First-principles data

NbCoSe2 (space group P-4m2), +1.2% biaxial strain in the (001) plane by rVV10+SOC → DOS within ~0.2 eV of EF 0.777 states/eV per atom, max. atomic spin moment ms 0.730 μ_B, maximum absolute site-resolved orbital moment m_orb 0.029 μ_B
Mn5Co (space group P-62m), +3% shear strain between [0001] and [11-20] by rSCAN → DOS within ~0.2 eV of EF 1.188 states/eV per atom